Y3GaSi3 [Imm2]
functional: r²SCAN
lattice constant a: 3.888 Å
lattice constant b: 4.243 Å
lattice constant c: 17.81 Å
density: 4.755 g/cm³
mean distance to the nearest neighbour: 2.657 Å
shortest distance between two atoms: 2.378 Å